According to r2SCAN + transition-state theory with a kT/h prefactor, a regular O atom near the interface of HfO2/SiO2 on Si(001) (1.0 Å into the amorphous SiO2 from interface 1, the upper (001) face of Si against SiO2, total charge +1, reaction: H in a bond of the channel → H on the interface's O) (remark: one path at one site in one model; not checked against measurements) has a log10 of the ZPE-corrected reverse rate constant in s⁻¹ at 125 °C of 1.1 and a log10 of the ZPE-corrected reverse rate constant in s⁻¹ at 400 °C of 6.1.
According to HSE06 + transition-state theory with a kT/h prefactor, a Si dangling bond with two Ge back bonds and one O back bond near the interface between a HfO2/SiO2 stack and Si0.75Ge0.25(001) strained to the Si lattice constant (0.4 Å into the Si0.75Ge0.25 from interface 4, the lower (001) face of Si0.75Ge0.25 against SiO2, total charge 0, reaction: Si-H + NH3 → Si-NH2 + H2) (remark: one path at one site in one model; the products have a lower arrangement; not checked against measurements) has a log10 of the ZPE-corrected reverse rate constant in s⁻¹ at 125 °C of -3.8 and a log10 of the ZPE-corrected reverse rate constant in s⁻¹ at 400 °C of 3.3.
At the HISS + transition-state theory with a kT/h prefactor level, an N vacancy near the interface of Al2O3 on GaN(0001) (4.1 Å into the GaN from interface 1, the Ga face, (0001), of GaN against Al2O3, total charge +1, reaction: the N vacancy + H2 → 2 H on its cations) (remark: one path at one site in one model; the H2 is bound to the site; not checked against measurements) shows a log10 of the ZPE-corrected reverse rate constant in s⁻¹ at 125 °C of -14.6 and a log10 of the ZPE-corrected reverse rate constant in s⁻¹ at 400 °C of -3.1.
At the r2SCAN + transition-state theory with a kT/h prefactor level, non-defect O atom near the interface of a-InGaZnO4 with an a-SiO2 overlayer (interface model 2) (2.1 Å into the amorphous InGaZnO4 from interface 2, total charge +1, reaction: O-H → H on another O, sought towards the channel's middle) (remark: one path at one site in one model; an end point may not be fully relaxed; not checked against measurements) shows a log10 of the ZPE-corrected reverse rate constant in s⁻¹ at 125 °C of -5.7 and a log10 of the ZPE-corrected reverse rate constant in s⁻¹ at 400 °C of 2.1.
According to HSE06 + transition-state theory with a kT/h prefactor, O vacancy in the vicinity of the a-Al2O3/a-ZrO2 interface (0.9 Å into the amorphous Al2O3 from interface 1, total charge +1, reaction: H in the O vacancy → the vacancy + H on a nearby anion) (remark: one path at one site in one model; the products have a lower arrangement; not checked against measurements) has a log10 of the ZPE-corrected reverse rate constant in s⁻¹ at 125 °C of 7.0 and a log10 of the ZPE-corrected reverse rate constant in s⁻¹ at 400 °C of 9.6.
At the RPBE + transition-state theory with a kT/h prefactor level, an O vacancy close to the o-Hf0.5Zr0.5O2(100)/a-SiO2 heterointerface (5.0 Å into the amorphous SiO2 from interface 1, total charge 0, reaction: Si-Si + H2O → Si-OH + H-Si) (remark: one path at one site in one model; may include a change elsewhere in the stack; the products have a lower arrangement; not checked against measurements) shows a log10 of the ZPE-corrected reverse rate constant in s⁻¹ at 125 °C of -16.2 and a log10 of the ZPE-corrected reverse rate constant in s⁻¹ at 400 °C of -4.1.
At the HISS + transition-state theory with a kT/h prefactor level, host Zn-O bond close to the interface of an amorphous HfO2 film on amorphous InGaZnO4 (0.4 Å into the amorphous HfO2 from interface 1, total charge 0, reaction: Zn-O + H2 → Zn-H + H-O) (remark: one path at one site in one model; the products have a lower arrangement; not checked against measurements) shows a log10 of the ZPE-corrected reverse rate constant in s⁻¹ at 125 °C of 8.7 and a log10 of the ZPE-corrected reverse rate constant in s⁻¹ at 400 °C of 10.7.
According to HISS + transition-state theory with a kT/h prefactor, a Si dangling bond (backed by two N and one O) near the interface of Si4O5N2 on Si(001) (4.1 Å into the amorphous Si4O5N2 from interface 1, total charge 0, reaction: Si-H → bare Si + H on a nearby anion) (remark: one path at one site in one model; an end point may not be fully relaxed; more than one step, with one saddle converged; not checked against measurements) has a log10 of the ZPE-corrected reverse rate constant in s⁻¹ at 125 °C of -5.4 and a log10 of the ZPE-corrected reverse rate constant in s⁻¹ at 400 °C of 2.3.
According to LC-ωPBE + transition-state theory with a kT/h prefactor, a Ga dangling bond back-bonded to three N atoms near the interface of SiO2 on the polar faces of Al0.25Ga0.75N (0.6 Å into the Al0.25Ga0.75N from interface 1, the metal face, (0001), of Al0.25Ga0.75N against SiO2, total charge 0, reaction: among the atoms of Ga• + HF, a step that breaks O-H and forms O-H) (remark: one path at one site in one model; a more direct path may be much lower; not checked against measurements) has a log10 of the ZPE-corrected reverse rate constant in s⁻¹ at 125 °C of 3.8 and a log10 of the ZPE-corrected reverse rate constant in s⁻¹ at 400 °C of 7.7.
According to r2SCAN + transition-state theory with a kT/h prefactor, a regular N atom near the interface of nitrided SiO2 on the polar faces of 4H-SiC (1.1 Å into the amorphous SiO2 from interface 1, the Si face, (0001), of 4H-SiC against nitrided SiO2, total charge +1, reaction: H in a bond of the channel → H on the interface's N) (remark: one path at one site in one model; the products have a lower arrangement; not checked against measurements) has a log10 of the ZPE-corrected reverse rate constant in s⁻¹ at 125 °C of -0.3 and a log10 of the ZPE-corrected reverse rate constant in s⁻¹ at 400 °C of 5.3.
At the r2SCAN + transition-state theory with a kT/h prefactor level, a normal Si–Si bond in the vicinity of the Si0.5Ge0.5(001)/SiO2 interface (Si0.5Ge0.5 at the in-plane lattice constant of Si) (1.6 Å into the Si0.5Ge0.5 from interface 1, total charge 0, reaction: Si-Si + H2 → Si-H + H-Si) (remark: one path at one site in one model; not checked against measurements) shows a log10 of the ZPE-corrected reverse rate constant in s⁻¹ at 125 °C of -5.5 and a log10 of the ZPE-corrected reverse rate constant in s⁻¹ at 400 °C of 2.3.
According to r2SCAN + transition-state theory with a kT/h prefactor, a Si DB (SiO2≡Si•) near the SiO2/strained Si0.75Ge0.25(110) interface (Si0.75Ge0.25 lattice-matched to Si) (1.4 Å into the amorphous SiO2 from interface 1, total charge 0, reaction: Si-H + HF → Si-F + H2) (remark: one path at one site in one model; the products have a lower arrangement; not checked against measurements) has a log10 of the ZPE-corrected reverse rate constant in s⁻¹ at 125 °C of -12.9 and a log10 of the ZPE-corrected reverse rate constant in s⁻¹ at 400 °C of -2.1.
At the r2SCAN + transition-state theory with a kT/h prefactor level, O vacancy in the vicinity of the a-InGaZn4O7/a-Al2O3 interface (6.7 Å into the amorphous InGaZn4O7 from interface 2, total charge 0, reaction: the O vacancy + H2 → 2 H on its cations) (remark: one path at one site in one model; the products have a lower arrangement; not checked against measurements) shows a log10 of the ZPE-corrected reverse rate constant in s⁻¹ at 125 °C of 2.8 and a log10 of the ZPE-corrected reverse rate constant in s⁻¹ at 400 °C of 7.2.
According to r2SCAN+rVV10 + transition-state theory with a kT/h prefactor, a Si dangling bond (backed by two Si and one O) near the interface of SiO2 on Si(001) (1.2 Å into the Si from interface 1, total charge 0, reaction: Si-H + HF → Si-F + H2) (remark: one path at one site in one model; not checked against measurements) has a log10 of the ZPE-corrected reverse rate constant in s⁻¹ at 125 °C of -17.6 and a log10 of the ZPE-corrected reverse rate constant in s⁻¹ at 400 °C of -4.9.
According to r2SCAN + transition-state theory with a kT/h prefactor, an O vacancy near the interface of GeO2 on Ge(001) (0.6 Å into the amorphous GeO2 from interface 1, total charge +1, reaction: among the atoms of Ge-H-Ge, a step that breaks Ge-H and forms Ge-Ge and O-H) (remark: one path at one site in one model; a more direct path may be much lower; may include a change elsewhere in the stack; more than one step, with one saddle converged; the products have a lower arrangement; not checked against measurements) has a log10 of the ZPE-corrected reverse rate constant in s⁻¹ at 125 °C of 2.5 and a log10 of the ZPE-corrected reverse rate constant in s⁻¹ at 400 °C of 7.0.
According to HISS + transition-state theory with a kT/h prefactor, O vacancy in the vicinity of the a-InGaZnO4/a-Al2O3 interface (2.4 Å into the amorphous InGaZnO4 from interface 1, total charge +2, reaction: H in the O vacancy + H on a nearby anion → the vacancy + H2) (remark: one path at one site in one model; not checked against measurements) has a log10 of the ZPE-corrected reverse rate constant in s⁻¹ at 125 °C of 8.9 and a log10 of the ZPE-corrected reverse rate constant in s⁻¹ at 400 °C of 10.8.
According to r2SCAN+rVV10 + transition-state theory with a kT/h prefactor, an O vacancy near the interface of amorphous Al2O3 on amorphous InGa3Zn2O8 (5.1 Å into the amorphous Al2O3 from interface 2, total charge 0, reaction: the O vacancy + H2 → 2 H on its cations) (remark: one path at one site in one model; not checked against measurements) has a log10 of the ZPE-corrected reverse rate constant in s⁻¹ at 125 °C of -7.4 and a log10 of the ZPE-corrected reverse rate constant in s⁻¹ at 400 °C of 1.1.
According to HISS + transition-state theory with a kT/h prefactor, an O vacancy near the interface of amorphous Al2O3 on amorphous In3GaZn2O8 (2.1 Å into the amorphous Al2O3 from interface 2, total charge +1, reaction: H in the O vacancy → the vacancy + H on a nearby anion) (remark: one path at one site in one model; the products have a lower arrangement; not checked against measurements) has a log10 of the ZPE-corrected reverse rate constant in s⁻¹ at 125 °C of 7.4 and a log10 of the ZPE-corrected reverse rate constant in s⁻¹ at 400 °C of 9.9.
According to RPBE + transition-state theory with a kT/h prefactor, an N3≡Al• dangling bond near the Si3N4/polar Al0.25Ga0.75N interfaces (0.7 Å into the Al0.25Ga0.75N from interface 1, the metal face, (0001), of Al0.25Ga0.75N against Si3N4, total charge 0, reaction: among the atoms of Al-H + HF, a step that breaks Al-H and N-H and forms H-H) (remark: one path at one site in one model; a more direct path may be much lower; not checked against measurements) has a log10 of the ZPE-corrected reverse rate constant in s⁻¹ at 125 °C of 8.2 and a log10 of the ZPE-corrected reverse rate constant in s⁻¹ at 400 °C of 10.4.
At the HSE06 + transition-state theory with a kT/h prefactor level, an N dangling bond (backed by two Si) near the interface of Si3N4 on Si(001) (0.1 Å into the Si from interface 2, total charge +1, reaction: N-H → bare N + H in a nearby bond) (remark: one path at one site in one model; the products have a lower arrangement; not checked against measurements) shows a log10 of the ZPE-corrected reverse rate constant in s⁻¹ at 125 °C of 8.7 and a log10 of the ZPE-corrected reverse rate constant in s⁻¹ at 400 °C of 10.7.
According to r2SCAN + transition-state theory with a kT/h prefactor, V_O near the SiO2/GaN interface on the polar faces of GaN (0.7 Å into the amorphous SiO2 from interface 1, the Ga face, (0001), of GaN against SiO2, total charge +2, reaction: H in the O vacancy + H on a nearby anion → the vacancy + H2) (remark: one path at one site in one model; not checked against measurements) has a log10 of the ZPE-corrected reverse rate constant in s⁻¹ at 125 °C of 0.0 and a log10 of the ZPE-corrected reverse rate constant in s⁻¹ at 400 °C of 5.5.
According to HSE06 + transition-state theory with a kT/h prefactor, the As_2O≡Ga• defect near the interface of Al2O3 on cation-ended In0.5Ga0.5As(001) (0.5 Å into the In0.5Ga0.5As from interface 2, the lower cation-terminated (001) face of In0.5Ga0.5As against Al2O3, total charge 0, reaction: Ga-H → bare Ga + H in a nearby bond) (remark: one path at one site in one model; the bonds that change differ from those named; the products have a lower arrangement; not checked against measurements) has a log10 of the ZPE-corrected reverse rate constant in s⁻¹ at 125 °C of 9.9 and a log10 of the ZPE-corrected reverse rate constant in s⁻¹ at 400 °C of 11.4.
According to HSE06 + transition-state theory with a kT/h prefactor, a regular O atom near the interface of amorphous HfO2 on amorphous InGaZn4O7 (3.1 Å into the amorphous HfO2 from interface 2, total charge +1, reaction: O-H → H on another O, sought towards the channel's middle) (remark: one path at one site in one model; the products have a lower arrangement; not checked against measurements) has a log10 of the ZPE-corrected reverse rate constant in s⁻¹ at 125 °C of 11.0 and a log10 of the ZPE-corrected reverse rate constant in s⁻¹ at 400 °C of 12.0.
According to r2SCAN+rVV10 + transition-state theory with a kT/h prefactor, O vacancy in the vicinity of the a-SiO2/a-La2O3 interface (0.5 Å into the amorphous La2O3 from interface 1, total charge 0, reaction: the O vacancy + H2 → 2 H on its cations) (remark: one path at one site in one model; not checked against measurements) has a log10 of the ZPE-corrected reverse rate constant in s⁻¹ at 125 °C of 0.4 and a log10 of the ZPE-corrected reverse rate constant in s⁻¹ at 400 °C of 5.7.
At the r2SCAN + transition-state theory with a kT/h prefactor level, O vacancy in the vicinity of the a-InGa3Zn2O8/a-HfO2 interface (0.7 Å into the amorphous InGa3Zn2O8 from interface 1, total charge 0, reaction: the O vacancy + H2 → 2 H on its cations) (remark: one path at one site in one model; an end point may not be fully relaxed; more than one step, with one saddle converged; the products have a lower arrangement; not checked against measurements) shows a log10 of the ZPE-corrected reverse rate constant in s⁻¹ at 125 °C of 9.1 and a log10 of the ZPE-corrected reverse rate constant in s⁻¹ at 400 °C of 10.9.
According to RPBE + transition-state theory with a kT/h prefactor, an N-Si2 dangling bond near the polar GaN/Si3N4 interfaces (2.7 Å into the amorphous Si3N4 from interface 1, the Ga face, (0001), of GaN against Si3N4, total charge 0, reaction: N-H + H′2 → N-H′ + HH′) (remark: one path at one site in one model; the bonds that change differ from those named; more than one step, with one saddle converged; not checked against measurements) has a log10 of the ZPE-corrected reverse rate constant in s⁻¹ at 125 °C of -3.4 and a log10 of the ZPE-corrected reverse rate constant in s⁻¹ at 400 °C of 3.5.
According to r2SCAN + transition-state theory with a kT/h prefactor, a dangling bond on a Ga atom back-bonded to two As and one O, near the interface between Al2O3 and GaAs(001) terminated by Ga (0.8 Å into the GaAs from interface 1, the upper cation-terminated (001) face of GaAs against Al2O3, total charge 0, reaction: Ga• + H2O → Ga-OH + H) (remark: one path at one site in one model; the released atom ends up bonded, not free; an end point may not be fully relaxed; the products have a lower arrangement; not checked against measurements) has a log10 of the ZPE-corrected reverse rate constant in s⁻¹ at 125 °C of 8.2 and a log10 of the ZPE-corrected reverse rate constant in s⁻¹ at 400 °C of 10.4.
According to r2SCAN + transition-state theory with a kT/h prefactor, an N-vacancy defect near the interface of pseudomorphically strained Al0.25Ga0.75N on GaN(0001) (1.0 Å into the Al0.25Ga0.75N from interface 1, the Ga face, (0001), of GaN against Al0.25Ga0.75N, total charge +2, reaction: H in the N vacancy → the vacancy + H on a nearby anion) (remark: one path at one site in one model; the products have a lower arrangement; not checked against measurements) has a log10 of the ZPE-corrected reverse rate constant in s⁻¹ at 125 °C of 5.4 and a log10 of the ZPE-corrected reverse rate constant in s⁻¹ at 400 °C of 8.7.
At the HSE06 + transition-state theory with a kT/h prefactor level, a regular O atom near the interface of an amorphous Al2O3 film on a bixbyite In2O3(001) surface (1.1 Å into the amorphous Al2O3 from interface 2, total charge +1, reaction: O-H → H on another O, sought towards the channel's middle) (remark: one path at one site in one model; not checked against measurements) shows a log10 of the ZPE-corrected reverse rate constant in s⁻¹ at 125 °C of 9.8 and a log10 of the ZPE-corrected reverse rate constant in s⁻¹ at 400 °C of 11.3.
At the HSE06 + transition-state theory with a kT/h prefactor level, N_2O≡Si dangling bond near the Si(001)/Si2N2O interface (3.4 Å into the amorphous Si2N2O from interface 2, total charge 0, reaction: Si-H + HF → Si-F + H2) (remark: one path at one site in one model; not checked against measurements) shows a log10 of the ZPE-corrected reverse rate constant in s⁻¹ at 125 °C of -16.3 and a log10 of the ZPE-corrected reverse rate constant in s⁻¹ at 400 °C of -4.1.
According to RPBE + transition-state theory with a kT/h prefactor, an O vacancy near the interface of SiO2 on relaxed Si0.25Ge0.75(001) (0.1 Å into the Si0.25Ge0.75 from interface 1, total charge 0, reaction: Si-Si + H2 → Si-H + H-Si) (remark: one path at one site in one model; not checked against measurements) has a log10 of the ZPE-corrected reverse rate constant in s⁻¹ at 125 °C of -5.1 and a log10 of the ZPE-corrected reverse rate constant in s⁻¹ at 400 °C of 2.5.
According to r2SCAN + transition-state theory with a kT/h prefactor, a Ga DB backed by three As atoms near the GaAs(110)/HfO2 interface (1.0 Å into the GaAs from interface 2, the lower (110) face of GaAs against HfO2, total charge +1, reaction: Ga-H + H on an anion → bare Ga + H2) (remark: one path at one site in one model; not checked against measurements) has a log10 of the ZPE-corrected reverse rate constant in s⁻¹ at 125 °C of 6.5 and a log10 of the ZPE-corrected reverse rate constant in s⁻¹ at 400 °C of 9.3.